When an In atom (neighbours O at 2.12, 2.12, 2.16, 2.16, 2.18 and 2.57 Å; nearest metal Ga at 2.86 Å; 4.51 Å from the defect) at an O vacancy (charge +1; the missing O was bonded to 1 In, 1 Ga and 2 Zn; nearest metals Ga at 1.9 Å, Zn at 2.0 Å, Zn at 2.3 Å, In at 2.5 Å and Zn at 3.0 Å) in amorphous InGaZnO4 cooled from the melt at 3 K/ps is calculated with HSE06 on r2SCAN geometries (remark: not checked against measurements; a learned potential made the glass; this method's Ga and In couplings were 30 to 70% too small in two measured radicals; the isotropic part lacks core polarization; this form is never the stable one in HSE06), the isotropic ¹¹⁵In hyperfine coupling is 88.4 MHz, the principal ¹¹⁵In hyperfine value (smallest in size) is 86.7 MHz, the principal ¹¹⁵In hyperfine value (middle in size) is 87.1 MHz and the principal ¹¹⁵In hyperfine value (largest in size) is 91.3 MHz.